First-principles data

r²SCAN run on AcZr2N3 (space group Immm) finished: magnetic moment = 0.00 μB/atom
r²SCAN run on Y2WO6 (space group C2/c) finished: E_form = -3.31 eV atom⁻¹ [measured: Y2WO6 (P2/c): formation enthalpy -2929 kJ/mol, or -3.373 eV/atom]
HSE06 run on Cu2ThTi2O7 (space group Cmcm) finished: calculated minimum direct energy gap = 2.20 eV, calculated band gap in the presence of spin-orbit coupling = 2.17 eV, crystallographic density D_x = 6.44 g cm⁻³, energy above the convex hull of competing phases = 105 meV atom⁻¹
r²SCAN run on NaZr2N3 (space group P6_3/mmc) finished: modulus of rigidity (G) = 79 GPa, Young's modulus E = 200 GPa
r²SCAN run on Ni3SnSb (space group P-6m2) finished: magnetic moment = 0.00 μB/atom
r²SCAN run on Si3N4 (space group C2/m) finished: crystallographic density D_x = 3.03 g cm⁻³, cohesive energy (E_coh) = 5.87 eV atom⁻¹ [measured: Si3N4 (hexagonal): cohesive energy 5.93 eV per atom (atomization energy from thermochemical data at 298 K); Si3N4 (β, P63/m): density 3200 kg/m³]
r²SCAN run on Sc7Hg2B12 (space group P-3m1) finished: crystallographic density D_x = 5.72 g cm⁻³, energy above the convex hull of competing phases = 22 meV atom⁻¹, cohesive energy (E_coh) = 5.73 eV atom⁻¹, total DOS at the Fermi energy = 0.38 per eV per atom
HSE06 run on Ag5CrF8 (space group Pnnm) finished: calculated minimum direct energy gap = 2.40 eV